Ti2MoCu (P4/mmm, #123) / DFT (r2SCAN) / V/N: 15.1 Å3/atom